Computed values

tetragonal Ag1 Br1 Sr1 Te1 [P4/nmm] by DFT-r2SCAN → volume 28.7 Å³ per atom
tetragonal As1 Cs1 O4 Rb2 [I-42m] by HSEsol → calculated smallest direct gap 5.033 eV
tetragonal Mn1 O6 Ru1 Sr2 [P4/mcc] by DFT-PBEsol (remark: doubtful) → energy relative to the I4/m order -15.89 meV/atom
tetragonal Mo3 Nb3 Ni2 [P4mm] by DFT (LDA) → energy of formation 0.03 eV per atom
Ta4Pt5Pd [P4/mmm], +1.5% uniaxial strain along [100] by r2SCAN+rVV10 → volume 15.9 Å³ per atom
tetragonal Ga3 Pt1 Ru2 [P4/mmm] by DFT-r2SCAN → density of states within about 0.2 eV of the Fermi level 0.407 states/eV per atom
Pb3S2Br2 [C2/m] by DFT-PBEsol (remark: without LO-TO splitting) → top optical phonon 233 cm⁻¹
GaBAs2 [P-4m2] by DFT-r2SCAN → volume 18.0 Å³ per atom
tetragonal Ag12 Bi1 P1 Sn2 [I4/mmm] by MACE-MPA-0 (machine-learned potential) → shear modulus (Hill average) 14.03 GPa, Young's modulus (Hill average) 39.48 GPa, elastic constant C11 85.70 GPa, elastic constant C12 58.40 GPa, elastic constant C13 65.97 GPa, elastic constant C33 85.27 GPa
monoclinic Al1 B1 Ga1 Sb3 [Cm] by DFT-HSE06 → longitudinal speed of sound in a polycrystal 4.902 km/s, transverse speed of sound in a polycrystal 2.906 km/s, elastic Debye temperature 327.8 K
monoclinic O6 Th1 Ti1 Zr1 [Cm], +1.6% strain applied along the [100] axis by DFT-r2SCAN → hole mass (harmonic mean over directions) 1.539 m_e, energy relative to the unstrained cell 1.784 meV/atom, uniaxial stress, positive in tension 2.583 GPa
BaSrSi4 [P2/m] by DFT-r2SCAN → energy of formation -0.41 eV per atom
Co3Ni4 [C2/m] by DFT (LDA) (remark: doubtful: it includes the strain energy of another functional's geometry) → energy of formation 0.03 eV per atom
chalcopyrite AgGaS2 [I-42d], -1.6% biaxial strain in the (110) plane by DFT-HSE06 → lattice constant a 5.762 Å, lattice constant c 10.29 Å, density 4.704 g/cm³, mean distance to the nearest neighbour 2.342 Å, shortest distance from S to its first shell of neighbours 2.275 Å, longest distance from S to its first shell of neighbours 2.564 Å [measured: unstrained AgGaS2 (I-42d): a = 5.755 Å; unstrained AgGaS2 (chalcopyrite, I-42d): density = 4.72 g/cm³ (X-ray)]
monoclinic Ag2 Br1 Cl1 I4 [Pm] by DSH → calculated smallest direct gap 3.034 eV
cubic In4 Mn8 Ta3 Ti1 [Pm-3m] by PET-OMat-S (machine-learned potential) → longitudinal speed of sound in a polycrystal 4.371 km/s, transverse speed of sound in a polycrystal 2.671 km/s, elastic Debye temperature 357.1 K